Calculations on the (001) surface of VMn2B4 (space group Immm) with r2SCAN yield an E$_{vac}$ − E$_F$ of 3.48 eV.